Simulation summary

an O vacancy near the interface of SiO2 on Si(001) (5.9 Å into the amorphous SiO2 from interface 1, total charge 0, reaction: Si-Si + HF → Si-F + H-Si) was studied in HSE06 + transition-state theory with a kT/h prefactor (remark: one path at one site in one model; not checked against measurements), where its log10 kf (kf in s⁻¹, ZPE-corrected) at 125 °C equals 4.5, its log10 kf (kf in s⁻¹, ZPE-corrected) at 400 °C equals 8.1, its log10 kr (s⁻¹, ZPE-corrected, T = 125 °C) equals -19.9 and its log10 kr (s⁻¹, ZPE-corrected, T = 400 °C) equals -6.3. Within DFT-r2SCAN, interstitial O in zinc-blende BP (F-43m) (neutral) (remark: rough, as an atom is too loosely held to be harmonic) is found to have a smallest eigenvalue of the on-site force-constant matrix of O of 1.7 eV/Å², an on-site IFC of O (intermediate axis) of 7.7 eV/Å² and a maximum principal value of the onsite force-constant tensor Φii of the oxygen atom of 77.7 eV/Å². F on O's site in monoclinic ZrO2 (P21/c) (charge 0, spin 1/2, on the O site with 3 Zr at a mean 2.09 Å, about C1 symmetry, nucleus: Zr with 7 O at 2.06 to 2.29 Å, 5.73 Å from the atom with the most spin) was studied in DFT-HSE06 (remark: not checked against measurements), where its e²qQ/h (⁹¹Zr) equals -24.4 MHz and its quadrupolar asymmetry parameter ηQ equals 0.15. C diffusion along the Σ5 (210)[001] symmetric tilt grain boundary in fcc Rh was studied in DFT-PBEsol (remark: the same calculation in r2SCAN missed its lab check), where its activation energy for diffusion along [001] (including any defect formation energy) equals 1.32 eV, its activation energy for diffusion along [1-20] (including any defect formation energy) equals 1.60 eV, its activation energy in the easiest direction minus the bulk value equals -0.50 eV and its Qgb − Qv + E_seg (minimum over directions, E_seg < 0 for segregation) equals -1.58 eV.